DFT results

Ti8O13 (space group R-3) was studied in r2SCAN (remark: the crystal is unstable), where its energy given off in reacting with ice equals 2.93 eV per molecule.

Ca2CrNbO6 (space group P21/c) was studied in r2SCAN+U, where its energy given off in reacting with ice equals 0.02 eV per molecule.

SrV4O9 (space group P4/n) was studied in r2SCAN+U (remark: the crystal is unstable), where its energy given off in reacting with ice equals 1.32 eV per molecule.

n = 2 Ruddlesden–Popper Sr3Ti2O7 was studied in r2SCAN, where its energy given off in reacting with ice equals 0.53 eV per molecule and its mass that the first step takes up from ice equals 2.3 %.